- WS₂ doped to 10^20 cm⁻³ with tantalum and grown at 900 °C with the anion chemical potential a fraction 0.8 of the way from the anion-poor to the anion-rich limit: our DFT code (r2SCAN) (remark: an upper limit) decimal logarithm of the compensation charge density in cm⁻³ 12
- 1200 °C-grown Si with 10^19.45/cm³ B doping: HSE (25% exact exchange in Si, 33% in Ge) defect energies with mass action (remark: an upper limit) decimal logarithm of the compensation charge density in cm⁻³ 12
- Si–5% Ge alloy with boron doping of 10^20.3 cm⁻³, grown at 650 °C under a hydrogen partial pressure of 10^−1 bar and post-annealed at 300 °C: VASP (PBEsol) (remark: an upper limit) decimal logarithm of the compensation charge density in cm⁻³ 12
- Si, doped with 10^17.3 cm⁻³ Ga, grown at 800 °C: VASP (PBEsol) (remark: an upper limit) decimal logarithm of the compensation charge density in cm⁻³ 12
- 700 °C-grown Ge with 10^18.5/cm³ Ga doping: VASP (PBEsol with hybrid band edges) (remark: an upper limit) decimal logarithm of the compensation charge density in cm⁻³ 12
- B-doped diamond (C) grown at 1500 °C with a dopant concentration of 10^18.5 cm⁻³: VASP (PBEsol) (remark: an upper limit) decimal logarithm of the compensation charge density in cm⁻³ 12
- WSe2, doped with 10^17.1 cm⁻³ As, grown at 900 °C with anion share 0.3 and 10^−3.5 bar of hydrogen, annealed at 425 °C: VASP (PBEsol with hybrid band edges) (remark: an upper limit) decimal logarithm of the compensation charge density in cm⁻³ 12
- GaAs doped to 10^19.35 cm⁻³ with beryllium and grown at 480 °C with the anion chemical potential a fraction 0.7 of the way from the anion-poor to the anion-rich limit: our DFT code (r2SCAN) (remark: an upper limit) decimal logarithm of the compensation charge density in cm⁻³ 12